Calculated properties

triclinic In₄SiGe₃O₁₄ in #1 was studied in PBEsol (remark: doubtful: the cell and its end members may not have kept one structure), where its mixing enthalpy with respect to P21/c In₂Si₂O₇ and P21/c In₂Ge₂O₇ equals 3.127 meV per atom.